the gas-phase dissociative ionization e⁻ + Rh(OMe) → Rh⁺ + OCH3 + 2 e⁻ / B2GP-PLYP-D3(BJ)//ωB97X-D3(BJ) (remark: not checked against measurements; an atom's spin-orbit lowering may be too small) / thermodynamic energy threshold E$_{thr}$ at 0 K: 9.88 eV
the gas-phase dissociative ionization e⁻ + GeEtCl2 → GeCl2⁺ + C2H5 + 2 e⁻ / CCSD(T)//ωB97X-D3(BJ) (remark: not checked against measurements) / thermodynamic energy threshold E$_{thr}$ at 0 K: 11.34 eV
gas-phase ion-pair formation e⁻ + Co(NH2)(chd) → Co(chd)⁺ + NH2⁻ + e⁻, chd: 1,3-cyclohexadiene / PBE0-D3(BJ)//ωB97X-D3(BJ) (remark: not checked against measurements; a ground state's spin is unsure) / thermodynamic energy threshold E$_{thr}$ at 0 K: 8.69 eV
gas-phase dissociative electron attachment e⁻ + GeHMeCl2 → GeHCl2⁻ + CH3 / ωB97M-V//ωB97X-D3(BJ) (remark: not checked against measurements) / thermodynamic energy threshold E$_{thr}$ at 0 K: 0.32 eV
gas-phase dissociative ionization e⁻ + InMe3(OH2) → InMe2(OH2) + CH3⁺ + 2 e⁻ / CCSD(T)//ωB97X-D3(BJ) (remark: not checked against measurements) / thermodynamic energy threshold E$_{thr}$ at 0 K: 12.63 eV
gas-phase EI fragmentation pathway RhCl2Br + e⁻ → RhCl2 + Br⁺ + 2e⁻ / r2SCAN-D4//ωB97X-D3(BJ) (remark: not checked against measurements; a ground state's spin is unsure) / thermodynamic energy threshold E$_{thr}$ at 0 K: 13.71 eV
gas-phase ion-pair formation e⁻ + ZnEt(OtBu) → Zn(OtBu)⁻ + C2H5⁺ + e⁻ / PBE0-D3(BJ)//ωB97X-D3(BJ) (remark: not checked against measurements) / thermodynamic energy threshold E$_{thr}$ at 0 K: 9.39 eV
gas-phase dissociative electron attachment e⁻ + ZnMe(CH2SiMe3) → ZnMe⁻ + CH2SiMe3 / r2SCAN-D4//ωB97X-D3(BJ) (remark: not checked against measurements) / thermodynamic energy threshold E$_{thr}$ at 0 K: 2.26 eV
gas-phase ion-pair formation e⁻ + In(Me-amd) → In⁺ + Me-amd⁻ + e⁻, Me-amd: N,N'-dimethylacetamidinato / PBE0-D3(BJ)//ωB97X-D3(BJ) (remark: not checked against measurements) / thermodynamic energy threshold E$_{thr}$ at 0 K: 7.38 eV
gas-phase dissociative ionization e⁻ + HfCl4(py) → HfCl3(py) + Cl⁺ + 2 e⁻, py: pyridine / B2GP-PLYP-D3(BJ)//ωB97X-D3(BJ) (remark: not checked against measurements) / thermodynamic energy threshold E$_{thr}$ at 0 K: 17.75 eV
electron-induced dipolar dissociation of gaseous RuBr$_{2}$(CO)$_{3}$ into Br⁻ and RuBr(CO)$_{3}$⁺ / r2SCAN-D4//ωB97X-D3(BJ) (remark: not checked against measurements) / thermodynamic energy threshold E$_{thr}$ at 0 K: 7.26 eV
dissociative (e,2e) reaction of gas-phase GaF$_{3}$ leading to neutral GaF$_{2}$ and the F⁺ ion / ωB97M-V//ωB97X-D3(BJ) (remark: not checked against measurements) / thermodynamic energy threshold E$_{thr}$ at 0 K: 22.50 eV
dissociative (e,2e) reaction of gas-phase MoOI$_{2}$ leading to neutral MoI$_{2}$ and the O⁺ ion / PBE0-D3(BJ)//ωB97X-D3(BJ) (remark: not checked against measurements) / thermodynamic energy threshold E$_{thr}$ at 0 K: 20.19 eV
gas-phase dissociative electron attachment e⁻ + RuEt → Ru + C2H5⁻ / CCSD(T)//ωB97X-D3(BJ) (remark: not checked against measurements; a species has a lower, rearranged form; an atom's spin-orbit lowering may be too small) / thermodynamic energy threshold E$_{thr}$ at 0 K: 2.33 eV
gas-phase DEA channel SiO(OH) + e⁻ → SiO⁻ + OH / ωB97M-V//ωB97X-D3(BJ) (remark: not checked against measurements) / thermodynamic energy threshold E$_{thr}$ at 0 K: 2.48 eV
electron-induced dipolar dissociation of gaseous GeH$_{2}$(OH$_{2}$) into H⁻ and GeH(OH$_{2}$)⁺ / r2SCAN-D4//ωB97X-D3(BJ) (remark: not checked against measurements) / thermodynamic energy threshold E$_{thr}$ at 0 K: 8.85 eV
gas-phase dissociative electron attachment e⁻ + Al(tBu)3 → Al(tBu)2⁻ + tBu / r2SCAN-D4//ωB97X-D3(BJ) (remark: not checked against measurements) / thermodynamic energy threshold E$_{thr}$ at 0 K: 1.47 eV
the gas-phase ion-pair formation e⁻ + GeF4(NH3) → GeF3(NH3)⁺ + F⁻ + e⁻ / ωB97M-V//ωB97X-D3(BJ) (remark: not checked against measurements) / thermodynamic energy threshold E$_{thr}$ at 0 K: 8.95 eV
electron-attachment-induced fragmentation of vapor-phase PtOF into PtF⁻ and neutral O / CCSD(T)//ωB97X-D3(BJ) (remark: not checked against measurements; a ground state's spin is unsure) / thermodynamic energy threshold E$_{thr}$ at 0 K: 1.85 eV
electron-attachment-induced fragmentation of vapor-phase HfH$_{2}$F into HfH$_{2}$⁻ and neutral F / PBE0-D3(BJ)//ωB97X-D3(BJ) (remark: not checked against measurements; a structure keeps a stray imaginary mode) / thermodynamic energy threshold E$_{thr}$ at 0 K: 6.41 eV
the gas-phase ion-pair formation e⁻ + MoO2F → MoO2⁺ + F⁻ + e⁻ / ωB97M-V//ωB97X-D3(BJ) (remark: not checked against measurements) / thermodynamic energy threshold E$_{thr}$ at 0 K: 11.15 eV
the gas-phase dissociative ionization e⁻ + GeH3F → GeH2F + H⁺ + 2 e⁻ / PBE0-D3(BJ)//ωB97X-D3(BJ) (remark: not checked against measurements) / thermodynamic energy threshold E$_{thr}$ at 0 K: 17.08 eV
gas-phase reaction e + TiCl$_{3}$(OAc) → OAc⁺ + TiCl$_{3}$⁻ + e (ion-pair formation, rearranged cation) / PBE0-D3(BJ)//ωB97X-D3(BJ) (remark: not checked against measurements) / thermodynamic energy threshold E$_{thr}$ at 0 K: 9.69 eV
the gas-phase dissociative ionization e⁻ + Co(EtCp)H → CoH + EtCp⁺ + 2 e⁻ / PBE0-D3(BJ)//ωB97X-D3(BJ) (remark: not checked against measurements; a ground state's spin is unsure) / thermodynamic energy threshold E$_{thr}$ at 0 K: 11.01 eV
the gas-phase dissociative electron attachment e⁻ + HfMe3 → HfMe2 + CH3⁻ / r2SCAN-D4//ωB97X-D3(BJ) (remark: not checked against measurements; the spin-orbit correction may lower a closed shell slightly too much) / thermodynamic energy threshold E$_{thr}$ at 0 K: 3.24 eV
gas-phase dissociative electron attachment e⁻ + SiH2(nPr) → SiH2⁻ + nPr / PBE0-D3(BJ)//ωB97X-D3(BJ) (remark: not checked against measurements) / thermodynamic energy threshold E$_{thr}$ at 0 K: 1.51 eV
gas-phase ion-pair formation e⁻ + InH2(OEt) → InH2⁻ + OEt⁺ (rearranged) + e⁻ / B2GP-PLYP-D3(BJ)//ωB97X-D3(BJ) (remark: not checked against measurements) / thermodynamic energy threshold E$_{thr}$ at 0 K: 8.35 eV
the gas-phase dissociative ionization e⁻ + HfHCl → HfCl + H⁺ + 2 e⁻ / r2SCAN-D4//ωB97X-D3(BJ) (remark: not checked against measurements) / thermodynamic energy threshold E$_{thr}$ at 0 K: 16.62 eV
the gas-phase ion-pair formation e⁻ + MnH(CO)4 → MnH(CO)3⁻ + CO⁺ + e⁻ / B2GP-PLYP-D3(BJ)//ωB97X-D3(BJ) (remark: not checked against measurements; the double hybrid and the other functionals disagree) / thermodynamic energy threshold E$_{thr}$ at 0 K: 15.26 eV
dissociative (e,2e) reaction of gas-phase SbOCl leading to neutral SbCl and the O⁺ ion / PBE0-D3(BJ)//ωB97X-D3(BJ) (remark: not checked against measurements) / thermodynamic energy threshold E$_{thr}$ at 0 K: 18.10 eV
the gas-phase ion-pair formation e⁻ + Ru(C2H4)(CO) → Ru(CO)⁻ + C2H4⁺ + e⁻ / r2SCAN-D4//ωB97X-D3(BJ) (remark: not checked against measurements; a ground state's spin is unsure) / thermodynamic energy threshold E$_{thr}$ at 0 K: 10.58 eV
electron-attachment-induced fragmentation of vapor-phase W(CF$_{3}$)F$_{5}$ into W(CF$_{3}$)F$_{4}$⁻ and neutral F / r2SCAN-D4//ωB97X-D3(BJ) (remark: not checked against measurements) / thermodynamic energy threshold E$_{thr}$ at 0 K: 2.04 eV